Compound	Symmetry	Theory	Remark	Formation energy referenced to the Ama2 phases of LiOH and LiSH [meV atom⁻¹]
Li4S3OH4	Pm	HSE06	doubtful: the cell and its end members may not have kept one structure	24.15